First-principles data

- Ga$_{3}$In$_{2}$P$_{4}$Sb (space group #8): PBEsol+D3(BJ) (remark: doubtful: it includes the strain energy of another functional's geometry) formation energy from the elements -0.2 eV per atom
- TaVSiC3 (space group P3m1): DFT-LDA (remark: doubtful: it includes the strain energy of another functional's geometry) formation energy from the elements 0.1 eV per atom
- AlLa$_{3}$ (space group #139): PET-OMAD-S (machine-learned potential) formation energy from the elements -0.3 eV per atom
- Cd$_{2}$Ca$_{3}$Ba$_{5}$ (space group #1): WC (remark: doubtful: it includes the strain energy of another functional's geometry) formation energy from the elements -0.1 eV per atom
- Mn3NiN (space group P-4m2): HSE06 hybrid DFT formation energy from the elements -0.2 eV per atom
- Mg$_{2}$Li$_{2}$SbP (space group #99): PBEsol+D3 formation energy from the elements -0.6 eV per atom
- VMoGe4 (space group Cmmm): SevenNet-0 (machine-learned potential) formation energy from the elements -0.2 eV per atom
- NiCu3 (space group Pm-3m): DFT-LDA formation energy from the elements 0.0 eV per atom
- MoWSiGe$_{3}$ (space group #38): optB86b-vdW formation energy from the elements -0.1 eV per atom
- SrCu4Sb2 (space group R-3m): r²SCAN+SOC formation energy from the elements -0.3 eV per atom
- MgCd2Se2Te (space group Cm): PET-OMat-S (machine-learned potential) formation energy from the elements -0.8 eV per atom
- PdGeSi (space group #107): PET-OMat-S (machine-learned potential) formation energy from the elements -0.1 eV per atom
- LiH$_{3}$S$_{2}$ (space group #12): DFT-LDA (remark: doubtful: it includes the strain energy of another functional's geometry) formation energy from the elements -0.6 eV per atom
- SnC$_{2}$N$_{2}$S$_{2}$ (space group #2): optB88-vdW (remark: doubtful: it includes the strain energy of another functional's geometry) formation energy from the elements 0.0 eV per atom
- HfPdCuSn2 (space group I-4m2): vdW-DF-cx formation energy from the elements -0.1 eV per atom
- In$_{4}$P$_{3}$Sb (space group #38): r2SCAN meta-GGA formation energy from the elements -0.3 eV per atom
- Mg3Rh2PtIn3 (space group P-62m): MS2 formation energy from the elements -0.5 eV per atom
- AuYCa$_{2}$O$_{6}$ (space group #225): r2SCAN meta-GGA formation energy from the elements -2.1 eV per atom
- W$_{3}$MoS$_{4}$Se$_{4}$ (space group #1): PET-MAD-S 1.6+D3(BJ) (machine-learned potential) formation energy from the elements -0.9 eV per atom
- CdSiGeO5 (space group C2/c): r2SCAN meta-GGA formation energy from the elements -2.1 eV per atom
- WNb$_{3}$CN$_{2}$ (space group #44): MS-B86bl (remark: doubtful: it includes the strain energy of another functional's geometry) formation energy from the elements -0.6 eV per atom
- Ga$_{3}$InN$_{3}$As (space group #8): DFT-LDA (remark: doubtful: it includes the strain energy of another functional's geometry) formation energy from the elements -0.2 eV per atom
- half-Heusler SnAlLi: DFT-LDA formation energy from the elements -0.2 eV per atom
- ZnMgS$_{2}$ (space group #166): SevenNet-0 (machine-learned potential) formation energy from the elements -0.9 eV per atom